[RPBE at r2SCAN's lattice] polar orthorhombic HfO2 (No. 29), Sc at the Hf position next to N at the O position, charge +3, at a 3-fold site of O, C1 symmetry, local vibrational mode: the highest of 2 (remark: its lab check passed, but had no case like this): harmonic wavenumber = 1076 cm-1